Q: What does DFT-HSE06 give for an oxygen vacancy (V$_{\mathrm{O}}$) in triclinic C$_7$H$_7$NO$_6$Sr in No. 2 (on the 2i (0.35, 0.85, 0.47) site)?
A: The transition level above valence band (+2/0) is 2.22 eV and the transition level below conduction band (+2/0) is 2.54 eV.

Q: What does DFT-HSE06 give for a copper interstitial defect (Cu$_{\mathrm{i}}$) in anhydrite (CaO$_4$S) in No. 63 (remark: further charges may be stable)?
A: The transition level above valence band (+2/+1) is 1.54 eV, the transition level below conduction band (+2/+1) is 6.55 eV, the transition level above valence band (+1/-1) is 5.72 eV and the transition level below conduction band (+1/-1) is 2.37 eV.

Q: What does r2SCAN with HSE06 band edges give for nitrogen replacing oxygen (N$_{\mathrm{O}}$) in orthorhombic O$_{14}$P$_5$Sb in No. 62 (8d site (0.12, 0.5, 0.68))?
A: The transition level above valence band (0/-1) is 1.17 eV and the transition level below conduction band (0/-1) is 5.15 eV.

Task: estimate the r2SCAN with HSE06 band edges result for magnesium replacing holmium (Mg$_{\mathrm{Ho}}$) in trigonal HoLi$_3$Sb$_2$ in No. 164 (remark: 4f levels left out).
Answer: transition level above valence band (0/-1) 0.01 eV and transition level below conduction band (0/-1) 0.13 eV

Task: estimate the DFT-HSE06 result for Gd on Mg's site in Mg2Si in Fm-3m (remark: further charges may be stable; 4f levels left out).
Answer: transition level above valence band (+1/0) 0.56 eV and transition level below conduction band (+1/0) 0.00 eV

Q: What does r2SCAN with HSE06 band edges give for silicon replacing antimony (Si$_{\mathrm{Sb}}$) in trigonal BaBiO$_6$Sb in No. 163 (remark: further charges may be stable)?
A: The transition level above valence band (0/-1) is 1.93 eV and the transition level below conduction band (0/-1) is 1.43 eV.

Q: What does r2SCAN with HSE06 band edges give for F on O's site in Ba2CaWO6 in I4/m (site 8h at 0.24 0.3 0) (remark: further charges may be stable)?
A: The transition level above valence band (+1/0) is 3.79 eV and the transition level below conduction band (+1/0) is 0.54 eV.

Task: estimate the r2SCAN with HSE06 band edges result for lithium replacing magnesium (Li$_{\mathrm{Mg}}$) in monoclinic GeMgN$_2$ in No. 8 (at (0.25, 0, 0.75), Wyckoff 2a) (remark: further charges may be stable).
Answer: transition level above valence band (0/-1) 0.82 eV and transition level below conduction band (0/-1) 1.94 eV